DFT results

| compound | symmetry | system | theory | result |
|---|---|---|---|---|
| Cd1 Sn2 Te4 Zn1 | P3m1, no. 156 | 2/2 superlattice | r2SCAN+rVV10 | density 5.538 g/cm^3; mean NN distance 2.770 Å; lattice parameter a 4.330 Å; lattice parameter c 34.19 Å; average distance between Zn and its 4 nearest neighbours 2.637 Å; average distance between Cd and its 4 nearest neighbours 2.765 Å |
| Ta2Pd5Ir5 | P2/c | 2 + 2 superlattice | OFR2 | electronic density of states near the Fermi level (within about 0.4 eV) 0.735 states/eV per atom |